HSE06-D3(BJ)//r2SCAN+rVV10 predicts that the etch step (*Ge)Si(OH)3 + H(g) → *Ge• + SiH(OH)3(g) (H• breaking the last Si-Ge back bond, from the Si side) on Ge(111), with one H on each top Ge atom (1.25 nm² cell) (remark: not checked against measurements) has a reaction energy (from the separated reactants to the separated products) of -0.93 eV, a reaction energy (from the separated reactants to the adsorbed products, before desorption) of -1.27 eV and a desorption energy of the gaseous product of 0.34 eV.
PBEsol predicts that S on Nb's site in Nb (space group Im-3m) (remark: this method makes the host too soft in shear; this method missed its lab check) has a slope of the formation energy with tensile biaxial strain in the (110) plane (minimum over orientations) of -19 meV/%, a slope of the formation energy with tensile biaxial strain in the (110) plane (maximum over orientations) of 63 meV/% and a slope of the formation energy with tensile strain under uniaxial stress along [100] of 14 meV/%.
RPBE//r2SCAN+rVV10 gives the etch step (*N)3Si(NH2) + HF(g) + HF(g) → (*N)3SiF + HF(g) + NH3(g) (HF replacing NH2, with a second HF as the proton's relay) on β-Si$_3$N$_4$(10-10) slab capped with 4.5 NH$_2$/nm² and 4.5 NH/nm² (1.32 nm² supercell) (remark: r2SCAN+rVV10 missed its lab check on barriers; a higher saddle may lie on the way; the saddle covers only a later part of the step; the saddle covers only part of the step) an activation barrier (from the adsorbed state) of 1.15 eV, a transition-state energy (relative to the separated reactants) of -0.12 eV and a reverse barrier (from the adsorbed products) of 1.28 eV.
HSE06 gives the point defect Na$_{\mathrm{Mo}}$ in 2H-molybdenum(IV) telluride (space group P6$_3$/mmc, hexagonal) a transition level above valence band (0/-1) of 0.33 eV, a transition level below conduction band (0/-1) of 0.88 eV, a transition level above valence band (-1/-2) of 0.65 eV and a transition level below conduction band (-1/-2) of 0.56 eV.